DFT results

We ran r²SCAN on TaWS4 in Cm and found that its D(E) averaged from about 0.2 eV below to about 0.2 eV above E<sub>F</sub> is 0.370 states/eV per atom. We ran PBE+U+D3 on an isolated sheet of SnCuO<sub>2</sub> in P4mm (1L) (remark: doubtful) and found that its D(E) averaged from about 0.2 eV below to about 0.2 eV above E<sub>F</sub> is 0.230 states/eV per atom. When the (11-20) surface of NbS in P-6m2 (4.9 Å film) is calculated with MS2, the D(E) averaged from about 0.2 eV below to about 0.2 eV above E<sub>F</sub> is 0.200 states/eV per atom. We ran PBE on a (010) slab of TaPO in P2<sub>1</sub>/c (thickness t = 8.5 Å) and found that its D(E) averaged from about 0.2 eV below to about 0.2 eV above E<sub>F</sub> is 0.312 states/eV per atom. When SrMgScCd in P4mm is calculated with PW91, the D(E) averaged from about 0.2 eV below to about 0.2 eV above E<sub>F</sub> is 0.944 states/eV per atom and the Fermi-surface average of v<sub>F</sub> is 2.946 10⁵ m/s. When a (100) film of Ni2MnGa (about 8 Å thick ({110} on the underlying tetragonal axes), with Re for the outermost Mn) is calculated with r²SCAN, the D(E) averaged from about 0.2 eV below to about 0.2 eV above E<sub>F</sub> is 0.674 states/eV per atom, the spin polarization near E<sub>F</sub> is -0.27 % and the maximum spin magnetic moment on a single atom is 3.579 μ_B. When a (100) slab of Ir<sub>2</sub>NiSi<sub>6</sub> in I4/mmm (thickness t = 7.9 Å) is calculated with r²SCAN (remark: doubtful), the D(E) averaged from about 0.2 eV below to about 0.2 eV above E<sub>F</sub> is 0.293 states/eV per atom. We ran PBEsol on a (001) slab of Ag<sub>2</sub>Cd in Immm (thickness t = 4.5 Å) and found that its D(E) averaged from about 0.2 eV below to about 0.2 eV above E<sub>F</sub> is 0.329 states/eV per atom. We ran r²SCAN on a (010) slab of FeNiB<sub>2</sub> in Pmn2<sub>1</sub> (thickness t = 5.1 Å) and found that its D(E) averaged from about 0.2 eV below to about 0.2 eV above E<sub>F</sub> is 0.724 states/eV per atom. We ran PBE on a (11-20) slab of SbAs in R3m (thickness t = 4.0 Å) and found that its D(E) averaged from about 0.2 eV below to about 0.2 eV above E<sub>F</sub> is 0.280 states/eV per atom. When a (001) slab of FeCoNi in P2/m (thickness t = 18.4 Å) is calculated with PBE, the D(E) averaged from about 0.2 eV below to about 0.2 eV above E<sub>F</sub> is 0.870 states/eV per atom, the spin polarization near E<sub>F</sub> is -63.38 % and the maximum spin magnetic moment on a single atom is 2.788 μ_B. We ran r²SCAN on a (100) slab of YMnAl in P4/nmm (thickness t = 10.5 Å) and found that its D(E) averaged from about 0.2 eV below to about 0.2 eV above E<sub>F</sub> is 0.740 states/eV per atom, its spin polarization near E<sub>F</sub> is -14.11 % and its maximum spin magnetic moment on a single atom is 3.212 μ_B.